{"formula": "SiC", "sg": "P63mc", "case": "recoiling Si atom, 4H polytype, on one of the polytype's inequivalent sites, bonded to 4 C, 192-atom cell at 0 K, kicked about 3° off [000-1], 68° from pointing at a bonded neighbour, on a line that passes 0.2 Å from the C atom 3.1 Å ahead, one trajectory after a recoil of 42.8 eV", "xc": "PBEsol on r2SCAN geometries", "remark": "not checked against measurements", "excess energy of the relaxed damaged cell over the undamaged cell [eV]": 5.91}